Computed values

AM05 run on NaAgHgTe2 [P-4m2] finished: lowest optical phonon at the zone centre (negative if imaginary) = 26.77 cm⁻¹